Calculated properties

| Formula | Space group | Case | Functional | Remark | Result |
|---|---|---|---|---|---|
| aqueous oxidation of the Si-Si bond of SiH(GeH3)(SiH3)-SiH3 (a cluster model of SiGe) by peracetic acid | - | 3 additional explicit water molecules, 1 M etchant, single-step oxidation | ωB97M-V/SMD//B3LYP-D4 | this method missed its lab check | gas-phase electronic part of the Gibbs energy barrier at 25 °C 103.3 kJ/mol; continuum solvation part of the Gibbs energy barrier at 25 °C -45.6 kJ/mol; zero-point part of the Gibbs energy barrier at 25 °C 0.5 kJ/mol; thermal enthalpy part of the Gibbs energy barrier at 25 °C -1.6 kJ/mol; entropic (-TΔS) part of the Gibbs energy barrier at 25 °C 57.6 kJ/mol |
| O adatom on free-standing monolayer h-BN | - | - | r2SCAN+rVV10 | not checked against measurements | binding energy of the free neutral atom to the sheet (positive if bound) 1.58 eV |
| aluminum-doped HfO2 in the polar Pca2_1 phase, Al on 6.25% of cation sites with compensating V_O on 1.56% of O sites | - | (111) film, 0% biaxial strain, Hf30Al2O63 SQS cell, single domain, axis 1 = long axis, axis 3 ∥ P (fluorite reference) | PBEsol | not checked against measurements | elastic constant C11 328 GPa; elastic constant C22 381 GPa; elastic constant C33 388 GPa; elastic constant C23 129 GPa; elastic constant C13 100 GPa; elastic constant C12 128 GPa |
| tetragonal TaP (tantalum monophosphide) | No. 109 | shear displacement by [1-10] across the (112) plane, slip between atomic layers separated by 1.81 Å | PBEsol on r2SCAN geometries | not checked against measurements | unstable stacking fault energy (relaxed only along the normal) 3090 mJ/m² |
| amorphous Si3N4 film surface with NH2 and NH site densities of 4.3 and 4.3 nm⁻², respectively | - | reaction N-H* + HfCp(NMe2)3 → N-Hf(C5H5)(NMe2)2* + HNMe2 (HfCp(NMe2)3 = (cyclopentadienyl)tris(dimethylamido)hafnium) at a full inhibitor layer of hexafluoroacetylacetone (enol) (bound by Hhfac + NH2* → C5HO2F6* + NH3; 1.7 per nm²), surface cell area 1.16 nm² | HSE06-D3(BJ)//r2SCAN+rVV10 | not checked against measurements; its edge-sharing tetrahedra may be unusually reactive; one patch of a glass that a learned potential made; the separated products may be too high; the slab has a lower form | reaction energy (from the separated reactants to the separated products) 0.94 eV |
| an isolated pair of neutral Na and Kr atoms | - | lowest electronic state found, spin-unrestricted | scalar-relativistic r2SCAN | - | expectation value of S² (1.8 Å apart) 0.75; expectation value of S² (2 Å apart) 0.75; expectation value of S² (2.2 Å apart) 0.75; expectation value of S² (2.4 Å apart) 0.75; expectation value of S² (2.6 Å apart) 0.75; expectation value of S² (2.8 Å apart) 0.75 |
| Ruddlesden-Popper form of Ca2ZrO4 | - | stress-free, space group Pbca, the ideal Ruddlesden-Popper cell's axes a ≤ b, single domain at 0 K and fixed strain | r2SCAN+rVV10 with PBEsol's Born charges and ε∞ | - | static permittivity along a 22.7; static permittivity along b 22.7; static permittivity along c 14.9 |
| transition state of the gas-phase ligand exchange CoCp2 + AlCl3 → CoCpCl + AlCpCl2 | - | doublet path, step 2 of 2 | ωB97X-D3(BJ) | spin-contaminated | Al-C distance (bond that the reaction forms) 2.01 Å; Al-C Mayer bond order (bond that the reaction forms) 1.07 |
| pristine am-InGaZnO4 surface | - | surface Ga atom (bonded to 3 O, and to O of the adsorbate; 2.0 Å below the adsorbate-free surface's top heavy atom) beside reacted MoO2Cl2 (split into ClMoO2 (on Ga and O) and Cl (on Zn)), surface coverage 0.86 nm⁻² | HSE06 ΔSCF on r2SCAN+rVV10 geometries | its lab check passed, but had no case like this; one small patch, and a learned potential made the glass; its calibration, in a metal, may not carry over; other products may be lower | core-level Ga 2p3/2 binding energy (from the vacuum level of the adsorbate-free surface, calibrated to one measured line) 1123.81 eV |
| MeSH adsorbed on bare Mo(110) | - | coverage 0.89 per nm², reacted: split into CH3S (on Mo) and H (on Mo), 1 S-H bond opened | rev-vdW-DF2 | the same calculation in r2SCAN+rVV10 missed its lab check; other products may be lower | reactive adsorption energy from the gas (negative if exothermic) -3.24 eV |
| polar orthorhombic (Pca21) HfO2 with Ba on 3.12% of the cation sites and compensating vacancies on 1.56% of the O sites | - | (001) film at -3% biaxial strain, one quasi-random Hf31BaO63 cell | LDA | not checked against measurements | mean static permittivity (at fixed strain) 19.8; static permittivity normal to the film (at fixed strain) 21.6; mean optical permittivity 5.18; static permittivity along the long axis a (at fixed strain) 17.5; static permittivity along b (at fixed strain) 20.3; static permittivity along the polar axis c (at fixed strain) 21.6 |
| Ge dangling bond backed by two Si and one Ge near the interface of SiO2 on relaxed Si0.25Ge0.75(001) | - | 0.9 Å into the Si0.25Ge0.75 from interface 1, total charge 0, reaction: Ge• + H2 → Ge-H + H | r²SCAN | one path at one site in one model; the released atom ends up bonded, not free; the same calculation in HSE06 missed its lab check | energy of the initial state relative to the neutral dangling bond alone and H2 in the gas -0.01 eV; energy of the transition state relative to the neutral dangling bond alone and H2 in the gas 0.65 eV; reaction energy from separated reactants to separated products 1.38 eV |
| the reactant complex of the gas-phase insertion PtCl2(CO)2 + SiH2 → Pt(SiH2Cl)Cl(CO)2 | - | singlet | ωB97X-D3(BJ) | - | entropy at 298 K and 1 bar relative to the separated reactants -146.3 J/(mol K); total Hirshfeld charge on the first reactant's atoms 0.24 e |
| amorphous In-Ga-Zn oxide (In:Ga:Zn = 2:1:1) | - | O atom (bonded to 3 In and 1 Zn; 2.84 Å from the defect) at an O vacancy (charge 0; the missing O was bonded to 4 In; nearest metals In at 1.7 Å, In at 1.9 Å, In at 2.4 Å, In at 2.7 Å and In at 3.6 Å) | r²SCAN | such values missed their lab check; a learned potential made the glass | quadrupole coupling C_Q of ¹⁷O 2.99 MHz; field-gradient asymmetry η 0.50 |
| amorphous SiN:H network in which H makes up 20% of the atoms (Si44N62H26 cell) | - | reaction Si-H + NH3 → Si-NH2 + H2 of one molecule with one Si-H bond, at one 1.48 Å bond picked as typical, with the attacked Si bonded to H at 1.48, N at 1.73, N at 1.74 and N at 1.81 Å, and the leaving H to 1 Si, at the transition state | r2SCAN+rVV10 | the glass is a bond-switching model | Bader charge of the attacked Si 3.07 e; Bader charge of the leaving H -0.58 e; Bader charge of the molecule's N -1.49 e; Bader charge of the transferred H 0.44 e |
| reaction Rh(C2H4)2(Cp)* + H* → Rh(C2H4)2* + CpH* on Rh(111) precovered with 5.1 H per nm² | - | supercell area of 1.57 nm² | RPBE//rev-vdW-DF2 | the barrier may be too low, as DFT didn't follow the whole path; DFT didn't follow the whole path | activation barrier from the separately adsorbed reactants 0.87 eV |
| gas-phase reaction AsH2Ph → AsH2 + Ph | - | - | PBE0-D3(BJ) | not checked against measurements | bond dissociation enthalpy at 298 K 299.3 kJ/mol; reaction entropy at 298 K and 1 bar 161 J/(mol K) |
| dissociation of cyclo[CH2CH2CH2CH2CH2CH2CH2CH2]* into cyclo[CH2CH2CH2CH2CH2CH2CH2CH]* and H* on the Si-terminated PtSi(011) surface (axes b < a < c) | - | - | RPBE//rev-vdW-DF2 | not checked against measurements | reaction energy (each species adsorbed separately) -0.89 eV |
| clean bixbyite In2O3(111) | - | ligand transfer O* + NbCl5 → O-NbCl4* + Cl*, which hands Cl to a top In atom (originally bonded to 5 O), 1.78 nm² supercell | ωB97M-V//r2SCAN+rVV10 | not checked against measurements; other bonds change too | reaction energy (from the separated reactants to the product) -4.28 eV; reaction energy (from the separated reactants to the product, at the best site found) -3.80 eV |
| amorphous ternary oxide containing indium and zinc in a mole ratio of 2 to 1 | - | In atom (bonded to 6 O; 2.74 Å from the defect) at interstitial H (charge +1; as a hydroxyl; nearest metals Zn at 2.3 Å, In at 2.6 Å, In at 2.7 Å, In at 2.8 Å and In at 2.8 Å) | r²SCAN | not checked against measurements; a learned potential made the glass; without the cell's charged background, about 0.2 eV higher per unit of positive charge; with the core hole its sign may differ | initial-state In 1s binding-energy shift (relative to its element's mean in the defect-free film) -0.02 eV; initial-state In 1s binding-energy shift (relative to the same atom without the defect) 0.01 eV |
| interstitial H in amorphous In-Ga-O with an In/Ga atomic ratio of 2/1 | - | Δμ = 0 relative to ½H2, EF = CBM, sample 7 with 180 atoms | DD-PBE0 | a learned potential made the glass; not checked against measurements | formation energy at the most stable site (charge +1) -1.18 eV; formation energy at the most stable site (charge -1, counting only the hydride at -1) 0.45 eV; formation energy at the most stable site (charge -1, as a hydroxyl beside two trapped electrons) 0.43 eV |
| an extra Ru atom in amorphous LaAlO3 | - | charge -1, Fermi level at mid-gap, mean over cells' lowest sites | DD-PBE0 on r2SCAN geometries | not checked against measurements; a learned potential made the glass | solution energy (against a free Ru atom) -0.42 eV |
| clean RuAl(110) | - | F atom (bonded to 2 Al and Ru of the surface) of reacted WF6 (split into F4W (on Al and Ru) and 2 × F (on Al and Ru)), surface coverage 1.00 nm⁻² | RPBE ΔSCF on r2SCAN+rVV10 geometries | not checked against measurements; other products may be lower | core-level F 1s binding-energy shift (relative to F bonded to W in gaseous WF6, after adding the adsorbate-free surface's work function) -3.94 eV |
| the gas-phase reaction Bi(SMe)3 → Bi(SMe)2 + SMe | - | - | a collision-limit estimate on ωB97M-V//PBE0-D3(BJ) | not checked against measurements | log10 of an upper bound on the high-pressure rate constant in s⁻¹ (200 °C) -4.0; log10 of an upper bound on the high-pressure rate constant in s⁻¹ (300 °C) 0.0; log10 of an upper bound on the high-pressure rate constant in s⁻¹ (400 °C) 2.8 |